CaNa4CS (P-6m2, no. 187) (+4.5% shear, axes [11-20] and [0001]) was studied in WC (remark: doubtful), where its DOS near EF (about ±0.2 eV) equals 0.123 states/eV per atom.